Task: estimate the PET-OMat-S (machine-learned potential) result for ordered Ta₀.₅Nb₀.₅MoCo₆ in P6̄m2, #187.
Answer: cell volume per atom 11.7 Å³/atom

Q: What does HSE06 hybrid DFT give for Sn₃Te₂ (tin telluride) in P2₁/m, #11?
A: The calculated bandgap energy is 0.00 eV.